Relaxed structures from a DFT study of an adlayer of dmap on Ni/Si-terminated NiSi(010) (axes b < a < c)

They can include metastable forms and reference structures, such as a clean host or a free molecule. Learned potentials proposed many of the starting structures, and made any amorphous part.

A slab (C10H24N2Ni60O2Si60), relaxed in rev-vdW-DF2 with the first 48 atoms held:
158
Lattice="15.2252 0 0 -4.7476 11.3801 0 0 0 27.5" pbc="T T F"
Ni 6.304 1.151 6
Ni 13.917 1.151 6
Ni 0.941 2.584 6
Ni 8.554 2.584 6
Si 3.21 2.788 6
Si 10.822 2.788 6
Si -1.292 3.429 6
Si 6.32 3.429 6
Ni 2.184 4.944 6
Ni 9.797 4.944 6
Ni 4.434 6.378 6
Ni 12.046 6.378 6
Si -0.91 6.582 6
Si 6.702 6.582 6
Si 2.2 7.222 6
Si 9.813 7.222 6
Ni -1.936 8.738 6
Ni 5.677 8.738 6
Ni 0.314 10.171 6
Ni 7.926 10.171 6
Si 2.582 10.375 6
Si 10.195 10.375 6
Si -1.92 11.015 6
Si 5.693 11.015 6
Si 4.785 0.365 7.682
Si 12.397 0.365 7.682
Si 0.283 1.005 7.682
Si 7.895 1.005 7.682
Ni 2.552 1.209 7.682
Ni 10.164 1.209 7.682
Ni 4.801 2.643 7.682
Ni 12.414 2.643 7.682
Si 0.665 4.158 7.682
Si 8.277 4.158 7.682
Si 3.775 4.798 7.682
Si 11.388 4.798 7.682
Ni -1.569 5.003 7.682
Ni 6.044 5.003 7.682
Ni 0.681 6.436 7.682
Ni 8.294 6.436 7.682
Si 4.157 7.952 7.682
Si 11.77 7.952 7.682
Si -0.345 8.592 7.682
Si 7.268 8.592 7.682
Ni 1.924 8.796 7.682
Ni 9.537 8.796 7.682
Ni -3.439 10.229 7.682
Ni 4.174 10.229 7.682
Si 3.079 2.908 9.209
Si 6.447 3.305 9.209
Si 6.574 6.69 9.199
Si 9.94 7.099 9.192
Si 10.057 10.499 9.197
Si -1.79 10.895 9.204
Ni 6.371 1.048 9.401
Ni 13.819 1.211 9.402
Ni 8.616 2.493 9.402
Ni 0.833 2.646 9.398
Si -1.387 3.491 9.441
Ni 9.849 4.843 9.355
Ni 2.088 4.998 9.402
Ni 12.112 6.296 9.388
Ni 4.336 6.418 9.358
Si -0.835 6.493 9.439
Si 2.111 7.282 9.45
Ni -1.861 8.632 9.405
Ni 5.591 8.79 9.386
Ni 0.378 10.086 9.401
Ni 7.809 10.238 9.406
Si 2.648 10.285 9.434
Si 5.596 11.08 9.438
Si 10.893 2.699 9.451
Ni 2.568 1.198 10.643
Ni 4.784 2.661 10.65
Ni 6.06 4.98 10.648
Ni 8.281 6.44 10.629
Ni 9.545 8.783 10.619
Ni -3.457 10.249 10.629
Si 4.7 0.411 10.912
Si 0.333 0.931 10.903
Si 8.209 4.196 10.915
Si 3.823 4.733 10.917
Si 11.671 7.999 10.891
Si 7.315 8.499 10.898
Si 12.416 0.358 11.224
Si 7.855 1.024 11.229
Si 0.685 4.121 11.232
Si 11.36 4.869 11.171
Si 4.233 7.93 11.174
Si -0.35 8.618 11.221
Ni 4.125 10.232 11.23
Ni 10.161 1.144 11.299
Ni 12.356 2.665 11.298
Ni -1.558 4.951 11.254
Ni 0.62 6.431 11.296
Ni 1.955 8.737 11.298
Ni 5.958 1.39 12.532
Ni 1.204 2.262 12.525
Ni 9.454 5.238 12.532
Ni 4.747 6.066 12.534
Ni -2.269 8.984 12.484
Ni 8.2 9.858 12.491
Ni 14.136 0.857 12.579
Si 3.535 2.601 12.611
Ni 8.255 2.772 12.598
Si 10.469 3.095 12.646
Si 6.118 3.732 12.609
Ni 2.399 4.656 12.599
Si 7.073 6.377 12.614
Ni 11.712 6.59 12.583
Si 9.588 7.582 12.616
Ni 5.916 8.421 12.597
Si 10.531 10.191 12.603
Ni -0.001 10.366 12.59
Si -2.142 11.33 12.613
Si -1.268 6.797 12.724
Si 2.538 6.89 12.651
Si 5.928 10.676 12.735
Si -1.071 3.123 12.783
Si 2.258 10.574 12.754
O 2.997 10.304 14.249
O -1.489 3.745 14.294
H 0.802 5.309 14.391
H 9.233 1.406 14.456
H 11.648 1.543 14.662
H 0.967 7.839 14.657
H 12.585 0.026 14.822
N -0.792 6.644 14.768
H -0.567 8.755 14.786
N 5.732 11.146 14.791
H 7.183 0.735 15.084
H 1.054 2.901 15.098
C -0.021 7.866 15.138
C 9.281 0.581 15.189
C 11.686 0.563 15.159
C 0.032 5.449 15.172
H 12.499 5.843 15.151
H -2.601 7.624 15.238
H 4.952 9.214 15.191
H 6.738 9.346 15.247
C 3.153 11.284 15.265
C -0.714 4.14 15.417
C -2.096 6.68 15.484
C 5.793 9.844 15.507
C 0.277 3.066 15.863
H -0.254 2.115 16.017
H 0.554 5.714 16.109
H 9.498 1.033 16.174
H -1.445 4.289 16.233
H 0.1 7.903 16.234
H 11.712 0.701 16.253
H -1.923 6.62 16.572
H 5.754 10.021 16.595
H 1.735 10.358 16.59
C 2.794 10.655 16.609
H 0.766 3.353 16.807
H 3.394 9.76 16.822
H 2.931 11.378 17.427

A slab (C10H24N2Ni60O2Si60), relaxed in rev-vdW-DF2 with the first 48 atoms held:
158
Lattice="15.2252 0 0 -4.7476 11.3801 0 0 0 27.5" pbc="T T F"
Ni 6.304 1.151 6
Ni 13.917 1.151 6
Ni 0.941 2.584 6
Ni 8.554 2.584 6
Si 3.21 2.788 6
Si 10.822 2.788 6
Si -1.292 3.429 6
Si 6.32 3.429 6
Ni 2.184 4.944 6
Ni 9.797 4.944 6
Ni 4.434 6.378 6
Ni 12.046 6.378 6
Si -0.91 6.582 6
Si 6.702 6.582 6
Si 2.2 7.222 6
Si 9.813 7.222 6
Ni -1.936 8.738 6
Ni 5.677 8.738 6
Ni 0.314 10.171 6
Ni 7.926 10.171 6
Si 2.582 10.375 6
Si 10.195 10.375 6
Si -1.92 11.015 6
Si 5.693 11.015 6
Si 4.785 0.365 7.682
Si 12.397 0.365 7.682
Si 0.283 1.005 7.682
Si 7.895 1.005 7.682
Ni 2.552 1.209 7.682
Ni 10.164 1.209 7.682
Ni 4.801 2.643 7.682
Ni 12.414 2.643 7.682
Si 0.665 4.158 7.682
Si 8.277 4.158 7.682
Si 3.775 4.798 7.682
Si 11.388 4.798 7.682
Ni -1.569 5.003 7.682
Ni 6.044 5.003 7.682
Ni 0.681 6.436 7.682
Ni 8.294 6.436 7.682
Si 4.157 7.952 7.682
Si 11.77 7.952 7.682
Si -0.345 8.592 7.682
Si 7.268 8.592 7.682
Ni 1.924 8.796 7.682
Ni 9.537 8.796 7.682
Ni -3.439 10.229 7.682
Ni 4.174 10.229 7.682
Si 10.686 2.899 9.195
Si -1.165 3.306 9.189
Si -1.049 6.709 9.192
Si 2.338 7.101 9.203
Si 2.457 10.492 9.211
Si 5.817 10.884 9.207
Ni 13.968 1.051 9.359
Ni 6.208 1.204 9.399
Ni 1.009 2.507 9.378
Ni 8.448 2.625 9.357
Si 3.285 2.701 9.437
Ni 2.263 4.839 9.408
Ni 9.704 4.998 9.391
Ni 4.504 6.289 9.405
Ni 11.929 6.445 9.4
Si 9.713 7.282 9.435
Ni 5.746 8.627 9.405
Ni -2.03 8.799 9.4
Ni 7.987 10.076 9.406
Ni 0.21 10.231 9.396
Si 10.264 10.287 9.443
Si -2.009 11.078 9.434
Si 6.222 3.494 9.462
Si 6.78 6.482 9.457
Ni 10.171 1.185 10.637
Ni 12.394 2.652 10.621
Ni -1.561 4.992 10.608
Ni 0.665 6.459 10.617
Ni 1.948 8.783 10.644
Ni 4.159 10.239 10.663
Si 12.312 0.409 10.902
Si 7.937 0.935 10.916
Si 0.562 4.21 10.883
Si 11.435 4.711 10.891
Si 4.084 7.988 10.921
Si -0.288 8.517 10.901
Si 4.808 0.324 11.229
Si 0.269 1.106 11.162
Si 8.342 4.127 11.171
Si 3.769 4.83 11.233
Si 11.803 7.948 11.216
Si 7.23 8.579 11.233
Ni 2.565 1.153 11.25
Ni 4.725 2.632 11.299
Ni 6.077 4.941 11.334
Ni 8.249 6.435 11.282
Ni 9.539 8.735 11.279
Ni -3.487 10.255 11.286
Ni 13.571 1.45 12.509
Ni 8.862 2.268 12.528
Ni 1.835 5.2 12.48
Ni 12.334 6.055 12.49
Ni 5.356 8.949 12.543
Ni 0.578 9.848 12.524
Ni 6.517 0.85 12.604
Si 11.177 2.593 12.604
Ni 0.567 2.821 12.591
Si 6.632 3.077 12.647
Si -1.557 3.803 12.613
Ni 10.03 4.65 12.586
Si -0.557 6.401 12.599
Ni 4.151 6.567 12.603
Si 2.008 7.537 12.61
Ni -1.711 8.442 12.579
Si 2.907 10.183 12.62
Ni 7.618 10.354 12.569
Si 9.828 10.7 12.561
Si 5.475 11.306 12.597
Si 2.812 3.002 12.708
Si 10.085 6.91 12.723
Si -1.693 10.707 12.782
Si 6.415 6.758 12.861
H 8.304 4.976 14.016
O -2.105 11.31 14.303
H 4.873 1.602 14.396
O 7.054 6.577 14.43
H 4.799 4.217 14.604
H 8.104 8.604 14.604
N 3.196 2.838 14.76
N 9.87 7.406 14.766
H -3.537 8.499 14.846
H 9.638 9.511 14.798
H 3.198 4.954 14.868
C 7.997 5.608 14.88
H 1.325 1.88 15.094
C 3.852 4.117 15.15
H 11.865 6.735 15.082
C 9.077 8.622 15.106
H 0.488 10.577 15.064
C 4.093 1.7 15.173
H 1.3 3.669 15.168
C 11.243 7.61 15.315
C 3.419 0.351 15.418
C 1.871 2.77 15.436
H 6.621 4.058 15.501
H 10.035 5.428 15.474
C 9.273 6.225 15.471
C -0.283 10.703 15.843
C 7.389 4.703 15.943
H -0.765 9.729 16.004
H 4.593 1.996 16.113
H 2.694 0.46 16.245
H 4.037 4.125 16.237
H 8.925 8.652 16.198
H 8.161 4.043 16.37
H 11.177 7.756 16.407
H 2.015 2.735 16.529
H 9.099 6.539 16.517
H 6.944 5.307 16.749
H 0.209 11.012 16.778

A slab (C15H36N3Ni60O3Si60), relaxed in rev-vdW-DF2 with the first 48 atoms held:
177
Lattice="15.2252 0 0 -4.7476 11.3801 0 0 0 27.5" pbc="T T F"
Ni 6.304 1.151 6
Ni 13.917 1.151 6
Ni 0.941 2.584 6
Ni 8.554 2.584 6
Si 3.21 2.788 6
Si 10.822 2.788 6
Si -1.292 3.429 6
Si 6.32 3.429 6
Ni 2.184 4.944 6
Ni 9.797 4.944 6
Ni 4.434 6.378 6
Ni 12.046 6.378 6
Si -0.91 6.582 6
Si 6.702 6.582 6
Si 2.2 7.222 6
Si 9.813 7.222 6
Ni -1.936 8.738 6
Ni 5.677 8.738 6
Ni 0.314 10.171 6
Ni 7.926 10.171 6
Si 2.582 10.375 6
Si 10.195 10.375 6
Si -1.92 11.015 6
Si 5.693 11.015 6
Si 4.785 0.365 7.682
Si 12.397 0.365 7.682
Si 0.283 1.005 7.682
Si 7.895 1.005 7.682
Ni 2.552 1.209 7.682
Ni 10.164 1.209 7.682
Ni 4.801 2.643 7.682
Ni 12.414 2.643 7.682
Si 0.665 4.158 7.682
Si 8.277 4.158 7.682
Si 3.775 4.798 7.682
Si 11.388 4.798 7.682
Ni -1.569 5.003 7.682
Ni 6.044 5.003 7.682
Ni 0.681 6.436 7.682
Ni 8.294 6.436 7.682
Si 4.157 7.952 7.682
Si 11.77 7.952 7.682
Si -0.345 8.592 7.682
Si 7.268 8.592 7.682
Ni 1.924 8.796 7.682
Ni 9.537 8.796 7.682
Ni -3.439 10.229 7.682
Ni 4.174 10.229 7.682
Ni 13.922 1.113 9.349
Si -1.28 3.361 9.289
Si -0.962 6.648 9.267
Si 2.251 7.173 9.28
Si 2.577 10.403 9.334
Ni 6.279 1.157 9.37
Ni 0.963 2.552 9.351
Ni 8.529 2.582 9.379
Si 3.227 2.75 9.382
Si 10.793 2.752 9.361
Si 6.259 3.441 9.4
Ni 2.204 4.905 9.359
Ni 9.771 4.947 9.375
Ni 4.462 6.349 9.362
Ni 12 6.398 9.362
Si 6.732 6.552 9.396
Si 9.768 7.229 9.385
Ni 5.691 8.725 9.401
Ni -1.972 8.773 9.353
Ni 0.289 10.193 9.371
Ni 7.933 10.156 9.404
Si 10.215 10.329 9.393
Si -1.942 11.049 9.381
Si 5.691 11.018 9.383
Ni -1.563 5.02 10.805
Si 0.592 4.209 10.918
Ni 0.673 6.462 10.866
Ni 1.921 8.781 10.88
Si 12.388 0.412 11.013
Si 7.926 0.947 10.997
Si 0.335 1 11.011
Ni 12.4 2.665 11.023
Si 8.22 4.214 10.998
Si 11.43 4.739 10.951
Si 4.086 7.964 10.975
Si -0.328 8.517 10.951
Si 4.757 0.362 11.07
Si 3.776 4.803 11.07
Ni 6.036 5.006 11.146
Si 11.78 7.985 11.051
Si 7.296 8.535 11.058
Ni 9.568 8.768 11.143
Ni -3.414 10.25 11.13
Ni 4.166 10.232 11.052
Ni 2.588 1.177 11.164
Ni 10.206 1.173 11.156
Ni 4.729 2.646 11.157
Ni 8.267 6.468 11.178
Ni 8.55 2.561 12.422
Ni 9.824 4.873 12.449
Ni 12.117 6.276 12.447
Ni 6.318 1.031 12.526
Ni 13.91 1.239 12.481
Ni 0.817 2.66 12.462
Ni 2.04 5.024 12.463
Ni 4.301 6.424 12.545
Ni -1.854 8.545 12.547
Ni 5.614 8.662 12.498
Ni 0.302 10.031 12.48
Ni 7.857 10.166 12.487
Si 6.429 3.272 12.6
Si -1.254 3.577 12.6
Si 2.516 10.304 12.636
Si 10.082 10.557 12.595
Si 10.806 2.845 12.724
Si 3.01 2.935 12.702
Si -0.815 6.454 12.668
Si 9.988 7.102 12.696
Si 2.168 7.306 12.674
Si 5.723 10.919 12.73
Si 6.575 6.586 12.833
Si -1.83 10.824 12.763
H 8.585 4.892 14.018
H 12.744 1.265 14.119
O -2.279 11.357 14.306
O 11.198 2.614 14.365
O 7.122 6.303 14.432
H 4.897 1.376 14.494
H 8.039 0.398 14.741
H 9.121 1.821 14.734
H 7.824 8.418 14.72
N 3.337 2.768 14.799
H 5.096 3.951 14.755
N 9.757 7.534 14.789
H 11.391 8.889 14.831
H 9.192 9.57 14.828
N 5.354 11.308 14.829
C 12.062 1.648 14.925
H 3.574 4.873 14.859
C 8.189 5.485 14.886
H 11.839 7.168 15.025
H 4.064 9.634 15.031
H 1.359 2.021 15.054
H 1.529 3.796 15.146
H 5.801 9.241 15.106
H 0.209 10.319 15.097
C 8.96 0.825 15.159
C 4.096 1.551 15.241
C 4.099 3.975 15.215
C 8.801 8.605 15.175
C 11.1 7.935 15.296
C 3.27 0.281 15.44
C 1.99 2.84 15.427
H 10.239 5.591 15.447
C 5.038 9.972 15.411
C 11.341 0.422 15.51
H 13.523 3.099 15.549
H 7.049 3.738 15.467
C 9.369 6.266 15.48
H 7.318 10.972 15.504
C 7.711 4.483 15.928
C -0.563 10.512 15.86
C 12.922 2.295 16
H -1.152 9.591 15.982
H 4.583 1.788 16.205
H 2.547 0.456 16.258
H 8.874 0.903 16.259
H 4.193 3.993 16.315
H 8.705 8.618 16.276
H 8.571 3.945 16.358
H 11.052 8.054 16.393
H 13.606 1.559 16.454
H 2.092 2.782 16.524
H 9.169 6.526 16.537
H 5.007 10.052 16.512
H 11.058 0.619 16.562
H 7.172 5.003 16.737
H 12.285 2.725 16.79
H -0.068 10.742 16.816

A slab (C15H36N3Ni60O3Si60), relaxed in rev-vdW-DF2 with the first 48 atoms held:
177
Lattice="15.2252 0 0 -4.7476 11.3801 0 0 0 27.5" pbc="T T F"
Ni 6.304 1.151 6
Ni 13.917 1.151 6
Ni 0.941 2.584 6
Ni 8.554 2.584 6
Si 3.21 2.788 6
Si 10.822 2.788 6
Si -1.292 3.429 6
Si 6.32 3.429 6
Ni 2.184 4.944 6
Ni 9.797 4.944 6
Ni 4.434 6.378 6
Ni 12.046 6.378 6
Si -0.91 6.582 6
Si 6.702 6.582 6
Si 2.2 7.222 6
Si 9.813 7.222 6
Ni -1.936 8.738 6
Ni 5.677 8.738 6
Ni 0.314 10.171 6
Ni 7.926 10.171 6
Si 2.582 10.375 6
Si 10.195 10.375 6
Si -1.92 11.015 6
Si 5.693 11.015 6
Si 4.785 0.365 7.682
Si 12.397 0.365 7.682
Si 0.283 1.005 7.682
Si 7.895 1.005 7.682
Ni 2.552 1.209 7.682
Ni 10.164 1.209 7.682
Ni 4.801 2.643 7.682
Ni 12.414 2.643 7.682
Si 0.665 4.158 7.682
Si 8.277 4.158 7.682
Si 3.775 4.798 7.682
Si 11.388 4.798 7.682
Ni -1.569 5.003 7.682
Ni 6.044 5.003 7.682
Ni 0.681 6.436 7.682
Ni 8.294 6.436 7.682
Si 4.157 7.952 7.682
Si 11.77 7.952 7.682
Si -0.345 8.592 7.682
Si 7.268 8.592 7.682
Ni 1.924 8.796 7.682
Ni 9.537 8.796 7.682
Ni -3.439 10.229 7.682
Ni 4.174 10.229 7.682
Si 3.199 2.817 9.331
Si 9.833 7.147 9.283
Si 10.146 10.444 9.267
Si -1.871 10.97 9.282
Ni 6.318 1.143 9.406
Ni 13.879 1.188 9.357
Ni 0.912 2.607 9.373
Ni 8.562 2.569 9.408
Si 10.846 2.738 9.401
Si 6.322 3.435 9.383
Si -1.325 3.463 9.391
Ni 2.155 4.949 9.371
Ni 9.804 4.899 9.353
Ni 12.071 6.339 9.355
Ni 4.409 6.373 9.375
Si -0.892 6.54 9.384
Si 6.674 6.544 9.357
Si 2.136 7.229 9.393
Ni -1.918 8.699 9.353
Ni 5.653 8.74 9.378
Ni 0.336 10.144 9.363
Ni 7.883 10.196 9.363
Si 2.599 10.358 9.374
Si 5.658 11.031 9.383
Ni 9.557 8.809 10.793
Ni 2.547 1.198 10.887
Si 11.71 7.998 10.921
Si 7.33 8.524 10.934
Ni -3.442 10.253 10.863
Si 4.707 0.384 10.975
Si 0.3 0.931 10.954
Ni 4.788 2.653 11.04
Si 8.271 4.194 11.029
Si 3.805 4.746 10.997
Si 11.434 4.792 11.028
Ni 8.289 6.45 11.011
Si 4.08 8.006 10.984
Si 12.406 0.401 11.06
Si 7.92 0.959 11.07
Si 0.636 4.156 11.077
Si -0.357 8.596 11.068
Ni 1.903 8.799 11.127
Ni 4.149 10.264 11.111
Ni 10.19 1.178 11.166
Ni 12.422 2.662 11.16
Ni -1.534 4.97 11.171
Ni 6.087 4.969 11.153
Ni 0.609 6.445 11.164
Ni 4.435 6.365 12.421
Ni 5.698 8.649 12.39
Ni 8.018 10.058 12.425
Ni 6.221 1.104 12.5
Ni 0.932 2.444 12.488
Ni 8.463 2.575 12.537
Ni 2.198 4.841 12.526
Ni 9.784 5.039 12.496
Ni 11.932 6.456 12.476
Ni -2.081 8.819 12.483
Ni 0.155 10.22 12.542
Ni 14.004 0.949 12.555
Si 3.147 2.737 12.637
Si 10.672 2.966 12.626
Si 2.326 7.087 12.606
Si 9.859 7.373 12.594
Si 6.328 3.358 12.748
Si 6.694 6.646 12.71
Si -1.097 6.731 12.715
Si 10.305 10.244 12.669
Si 2.425 10.404 12.733
Si 5.871 10.848 12.683
Si -1.971 11.106 12.686
Si -1.207 3.23 12.771
H 8.627 5.072 14.137
O 3.13 9.959 14.217
O 13.562 3.784 14.304
O 7.112 6.462 14.348
H 0.793 5.109 14.498
H 8.956 1.194 14.597
H 3.887 4.377 14.75
H 5.008 5.77 14.712
H 12.508 0.387 14.761
H 11.33 1.734 14.822
N -0.71 6.558 14.815
H 1.135 7.614 14.837
H -0.33 8.645 14.824
N 5.73 11.162 14.801
N 5.929 3.842 14.855
C 7.948 5.486 14.93
H 5.325 9.086 15.032
H 4.573 2.226 15.083
H 0.786 2.678 15.121
H 12.506 5.904 15.084
H 7.047 9.537 15.091
C 11.557 0.726 15.2
H 6.295 1.784 15.17
C 4.82 4.786 15.157
C 0.002 5.31 15.248
H -2.463 7.667 15.194
C 0.114 7.723 15.232
H 7.093 0.125 15.33
C 9.181 0.353 15.284
C 3.206 10.807 15.346
C -0.865 4.068 15.445
C 6.037 9.836 15.403
C 5.555 2.539 15.463
H 7.883 3.432 15.516
C 7.189 4.29 15.527
C -2.045 6.687 15.46
H 9.442 6.909 15.544
C 0.012 2.893 15.876
H -0.606 1.99 15.992
C 8.815 6.129 16.002
H 0.502 5.525 16.211
H 9.347 0.778 16.292
H 11.632 0.75 16.302
H -1.59 4.266 16.256
H 4.735 4.896 16.255
H 0.147 7.768 16.335
H 9.476 5.382 16.472
H 5.991 9.913 16.503
H 5.522 2.639 16.563
H 6.92 4.501 16.58
H -1.935 6.612 16.556
H 3.77 9.126 16.636
H 2.043 9.539 16.637
C 3.058 9.96 16.61
H 0.503 3.11 16.838
H 8.183 6.588 16.779
H 3.197 10.575 17.513

A slab (C15H36N3Ni60O3Si60), relaxed in rev-vdW-DF2 with the first 48 atoms held:
177
Lattice="15.2252 0 0 -4.7476 11.3801 0 0 0 27.5" pbc="T T F"
Ni 6.304 1.151 6
Ni 13.917 1.151 6
Ni 0.941 2.584 6
Ni 8.554 2.584 6
Si 3.21 2.788 6
Si 10.822 2.788 6
Si -1.292 3.429 6
Si 6.32 3.429 6
Ni 2.184 4.944 6
Ni 9.797 4.944 6
Ni 4.434 6.378 6
Ni 12.046 6.378 6
Si -0.91 6.582 6
Si 6.702 6.582 6
Si 2.2 7.222 6
Si 9.813 7.222 6
Ni -1.936 8.738 6
Ni 5.677 8.738 6
Ni 0.314 10.171 6
Ni 7.926 10.171 6
Si 2.582 10.375 6
Si 10.195 10.375 6
Si -1.92 11.015 6
Si 5.693 11.015 6
Si 4.785 0.365 7.682
Si 12.397 0.365 7.682
Si 0.283 1.005 7.682
Si 7.895 1.005 7.682
Ni 2.552 1.209 7.682
Ni 10.164 1.209 7.682
Ni 4.801 2.643 7.682
Ni 12.414 2.643 7.682
Si 0.665 4.158 7.682
Si 8.277 4.158 7.682
Si 3.775 4.798 7.682
Si 11.388 4.798 7.682
Ni -1.569 5.003 7.682
Ni 6.044 5.003 7.682
Ni 0.681 6.436 7.682
Ni 8.294 6.436 7.682
Si 4.157 7.952 7.682
Si 11.77 7.952 7.682
Si -0.345 8.592 7.682
Si 7.268 8.592 7.682
Ni 1.924 8.796 7.682
Ni 9.537 8.796 7.682
Ni -3.439 10.229 7.682
Ni 4.174 10.229 7.682
Ni 6.31 1.113 9.319
Si 3.152 2.862 9.259
Si 6.375 3.38 9.263
Si 6.68 6.619 9.329
Ni 0.331 10.134 9.34
Si -1.903 10.935 9.285
Ni 13.901 1.143 9.38
Ni 8.571 2.547 9.368
Ni 0.911 2.601 9.369
Si 10.827 2.75 9.377
Si -1.29 3.422 9.352
Ni 9.813 4.938 9.397
Ni 2.145 4.963 9.351
Ni 4.386 6.389 9.391
Ni 12.06 6.377 9.393
Si -0.875 6.562 9.383
Si 2.173 7.225 9.356
Si 9.821 7.235 9.381
Ni -1.928 8.699 9.359
Ni 5.649 8.755 9.385
Ni 7.899 10.179 9.402
Si 10.168 10.336 9.369
Si 2.605 10.356 9.376
Si 5.623 11.041 9.412
Ni 2.567 1.202 10.791
Ni 4.792 2.654 10.804
Si 4.751 0.388 10.939
Si 8.178 4.195 10.943
Ni 6.01 4.98 10.851
Si 12.312 0.41 11.021
Si 0.332 0.959 10.971
Si 3.719 4.704 11.047
Si 11.462 4.738 11.015
Ni -1.49 4.984 11.043
Ni 8.294 6.456 11.025
Si 11.778 7.994 11.032
Si 7.313 8.537 10.995
Ni -3.459 10.248 11.044
Si 7.84 1.04 11.071
Ni 12.408 2.656 11.079
Ni 0.695 6.462 11.142
Si 4.112 7.974 11.063
Si -0.316 8.593 11.06
Ni 1.933 8.768 11.066
Ni 10.135 1.195 11.203
Si 0.858 4.22 11.165
Ni 9.58 8.774 11.174
Ni 4.099 10.265 11.172
Ni 13.921 1.082 12.443
Ni 9.743 4.896 12.405
Ni 6.104 1.292 12.542
Ni 1.079 2.45 12.507
Ni 8.416 2.664 12.504
Si -1.056 3.296 12.516
Ni 4.462 6.262 12.454
Ni 12.013 6.335 12.477
Ni 5.695 8.631 12.495
Ni -1.949 8.781 12.54
Ni 7.859 10.146 12.465
Ni 0.182 10.245 12.547
Si 3.391 2.568 12.611
Si 6.659 6.517 12.623
Si 2.35 10.556 12.6
Si -1.894 11.138 12.592
Si 10.705 2.861 12.737
Si 6.306 3.572 12.674
Si -1.009 6.686 12.678
Si 2.322 7.043 12.711
Si 9.892 7.118 12.714
Si 10.137 10.432 12.738
Si 5.726 10.898 12.749
Ni 2.396 4.712 12.909
H 12.679 1.245 14.046
H -3.048 8.948 14.12
O 2.019 7.828 14.17
O 11.174 2.632 14.355
O 10.518 10.15 14.372
H 8.028 0.357 14.691
H 9.09 1.798 14.718
N 9.625 7.402 14.821
H 7.537 7.697 14.828
H 8.5 9.205 14.765
N 5.352 11.295 14.807
C 12.041 1.644 14.878
C -3.769 9.256 14.927
H 8.499 5.605 14.962
H 0.468 6.752 15.003
H 4.093 9.589 14.967
C 8.938 0.792 15.124
H 0.94 3.119 15.138
H 10.271 5.385 15.068
H 5.84 9.245 15.103
H 0.13 4.697 15.184
N 2.254 4.77 15.155
C 8.436 8.204 15.206
H 3.27 2.915 15.314
H 4.327 4.351 15.307
C 1.446 7.188 15.304
H 13.522 3.09 15.443
C 9.43 6.026 15.368
H 11.634 7.18 15.398
C 5.045 9.951 15.38
C 11.323 0.438 15.499
C 10.853 7.955 15.478
H 7.31 10.998 15.531
C 0.989 4.129 15.568
H -2.424 10.807 15.579
C 3.372 3.947 15.671
H 3.409 6.444 15.689
C 2.372 6.092 15.823
C 12.958 2.273 15.915
H 0.605 9.075 15.91
C -2.971 9.958 16.015
H 8.829 0.856 16.222
H 13.678 1.536 16.305
H 8.39 8.28 16.308
C 1.198 8.262 16.354
H 11.019 0.668 16.538
H 9.369 6.083 16.469
H 10.598 8.078 16.548
H -2.239 9.272 16.47
H 4.973 10.032 16.479
H 12.369 2.686 16.75
H 0.929 4.069 16.675
H 2.153 8.684 16.709
H 3.364 3.949 16.781
H -3.649 10.333 16.799
H 2.198 5.939 16.909
H 0.655 7.85 17.217
